r²SCAN molecular dynamics run on a-HfO₂ carrying 6.7 OH nm⁻², 1.7 nm⁻² of which were then replaced by Cl, recoil ejection of Hf from the surface, kick along the outward normal to the Hf atom, which has 6 Hf-O and 1 Hf-Cl bonds to the surface and lies 3.57 Å below the highest atom, 1.19 nm² cell at 0 K, one trajectory after a recoil of 12.68 eV, the departing fragment being the kicked atoms with any ligands that hung on them, less any that have broken away (remark: may be off, as the trajectory didn't conserve energy well; a learned potential made the glass) finished: force pulling the departing fragment back at t = 293.36 fs = -0.22 eV/Å, force pulling the departing fragment back at t = 351.57 fs = 1.54 eV/Å, force pulling the departing fragment back at t = 439.08 fs = -0.83 eV/Å, force pulling the departing fragment back at t = 550.73 fs = -1.10 eV/Å, force pulling the departing fragment back at t = 613.55 fs = 4.90 eV/Å